Simulation summary

Within r²SCAN+rVV10, rhombohedral La<sub>8</sub>CSe<sub>4</sub>S<sub>3</sub> in R-3m is found to have an electrons per atom (filled shells, La 5d) of 2.0, an electrons per atom (filled shells, La 4f) of 0.2, a band centre from the Fermi level (filled shells, La 4f) of -2.46 eV, an electrons per atom (filled shells, C 2p) of 3.1, a band centre from the Fermi level (filled shells, C 2p) of -1.77 eV and an electrons per atom (filled shells, Se 4p) of 4.5. Cs2InI5 in I4mm was studied in r²SCAN+rVV10, where its electrons per atom (filled shells, Cs 5p) equals 6.0, its band centre from the valence band top (filled shells, Cs 5p) equals -7.52 eV, its electrons per atom (filled shells, In 5s) equals 1.1, its band centre from the valence band top (filled shells, In 5s) equals -5.53 eV, its electrons per atom (filled shells, In 5p) equals 1.7 and its electrons per atom (filled shells, I 5p) equals 5.4. tetragonal Ni<sub>2</sub>PdSe<sub>2</sub> in I4/mmm was studied in DFT (r2SCAN), where its electrons per atom (filled shells, Ni 3d) equals 8.8, its band centre from the Fermi level (filled shells, Ni 3d) equals -2.05 eV, its electrons per atom (filled shells, Pd 4d) equals 9.3, its band centre from the Fermi level (filled shells, Pd 4d) equals -2.77 eV, its electrons per atom (filled shells, Se 4p) equals 4.5 and its band centre from the Fermi level (filled shells, Se 4p) equals -4.78 eV. Within r²SCAN+rVV10, NaSrTbCl6 in P-31c is found to have an electrons per atom (filled shells, Tb 5d) of 1.6, an electrons per atom (filled shells, Cl 3p) of 5.6 and a band centre from the valence band top (filled shells, Cl 3p) of -1.05 eV. LaTa2Ir2 in I4/mmm was studied in DFT (r2SCAN), where its electrons per atom (filled shells, Ir 5d) equals 7.8 and its band centre from the Fermi level (filled shells, Ir 5d) equals -3.80 eV. Within DFT (r2SCAN), Mg2TiRh4Ge in P4/mmm is found to have an electrons per atom (filled shells, Ti 3d) of 2.7, a band centre from the Fermi level (filled shells, Ti 3d) of -3.03 eV, an electrons per atom (filled shells, Rh 4d) of 8.6, a band centre from the Fermi level (filled shells, Rh 4d) of -3.15 eV, an electrons per atom (filled shells, Ge 4s) of 1.4 and a band centre from the Fermi level (filled shells, Ge 4s) of -10.13 eV. Within DFT (r2SCAN), rhombohedral Sr<sub>3</sub>MgAl<sub>8</sub> in R3m is found to have an electrons per atom (filled shells, Al 3p) of 2.5 and a band centre from the Fermi level (filled shells, Al 3p) of -2.75 eV. Within DFT (r2SCAN), hexagonal Ti<sub>6</sub>GeBi<sub>2</sub> in P-62m is found to have an electrons per atom (filled shells, Ti 3d) of 3.0, a band centre from the Fermi level (filled shells, Ti 3d) of -1.64 eV, an electrons per atom (filled shells, Ge 4s) of 1.3, a band centre from the Fermi level (filled shells, Ge 4s) of -9.68 eV, an electrons per atom (filled shells, Ge 4p) of 3.3 and a band centre from the Fermi level (filled shells, Ge 4p) of -3.46 eV. K2PbCl8 in C2/m was studied in r²SCAN+rVV10, where its electrons per atom (filled shells, K 3p) equals 6.0, its band centre from the valence band top (filled shells, K 3p) equals -11.50 eV, its electrons per atom (filled shells, Pb 6s) equals 1.3, its band centre from the valence band top (filled shells, Pb 6s) equals -7.85 eV, its electrons per atom (filled shells, Pb 6p) equals 1.6 and its electrons per atom (filled shells, Cl 3p) equals 5.4. orthorhombic YBiPdSe<sub>3</sub> in Cmcm was studied in r²SCAN+rVV10, where its electrons per atom (filled shells, Se 4p) equals 4.6 and its band centre from the Fermi level (filled shells, Se 4p) equals -3.20 eV. Within r²SCAN+U, triclinic Tl<sub>2</sub>HgUI<sub>6</sub> in P1 is found to have an electrons per atom (filled shells, U 5f) of 2.8, a band centre from the valence band top (filled shells, U 5f) of -0.77 eV, an electrons per atom (filled shells, I 5p) of 5.2 and a band centre from the valence band top (filled shells, I 5p) of -1.29 eV. Within r²SCAN+U, triclinic Na<sub>2</sub>Co(SeO<sub>4</sub>)<sub>2</sub>·2H<sub>2</sub>O in P-1 is found to have an electrons per atom (filled shells, O 2p) of 5.0 and a band centre from the valence band top (filled shells, O 2p) of -3.17 eV.